Calculated properties

CuAl3P2Se2 (space group P-4m2); PBEsol, with the gap widened to HSE06's; optical dielectric constant ε_∞ with the gap opened to match HSE06 6.9; ε_static (E_g widened to the HSE06 value) 9.0
Y3Zr2N4 (space group P-3m1); r2SCAN; transparency bandwidth above the lowest plasmon energy 0.00 eV; photon-energy span of the hyperbolic band 0.00 eV; C*_ab 33; lightness index L* 83; a* -10; b* component in CIE L*a*b* color space 32